crystal  case  method  remark  harmonic wavenumber [cm-1]
amorphous SiO2 with 4.1 OH per nm²  band of the antisymmetric Si-O stretch of O bonded to two Si (mixed with the O-C stretch of CH3 bonded to O; one mode per cell) at the reacting site after the step O-H* + SiPh(OMe)3 → O-SiPh(OMe)2* + MeOH, 1.5 nm² cell  PBEsol  such values missed their lab check in r2SCAN+rVV10; one small patch, and a learned potential made the glass; the product may have lower forms  1004